Compound & Space group & Case & Theory & Remark & Principal ⁴⁷Ti hyperfine value (smallest in size) [MHz] & Principal ⁴⁷Ti hyperfine value (middle in size) [MHz] & Principal ⁴⁷Ti hyperfine value (largest in size) [MHz] & Core-polarization part of the isotropic ⁴⁷Ti hyperfine coupling [MHz] \\
\hline
anatase TiO2 & I4_1/amd & substitutional Fe on the Ti site (FeTi), charge -1, spin 5/2, about D2d symmetry, nucleus: Ti with 6 O at 1.87 to 1.99 Å, 3.75 Å from the atom with the most spin, mean of 4 alike & HSE06 & hardly checked against measurements for such a metal & -0.36 & -0.47 & -0.98 & 0.24 \\
C & Fd-3m & Ti on C's site, charge -1, spin 1/2, about D2d symmetry, nucleus: Ti with 12 C at 1.85 to 2.58 Å, part of the defect and with the most spin & HSE06 & transition-metal guests' couplings missed their lab check; much of the isotropic part may be the PAW potential's error; the orbital term is left out, and may be large & 9.31 & 9.31 & 45.4 & 43.0 \\